Ga4LaNa (P-6m2) / DFT (r2SCAN) / ε_2^inter(0.5 eV): 3.0 / ε_2^inter(0.75 eV): 5.4 / ε_2^inter(1 eV): 22 / ε_2^inter(1.25 eV): 43 / ε_2^inter(1.5 eV): 47 / ε_2^inter(2 eV): 40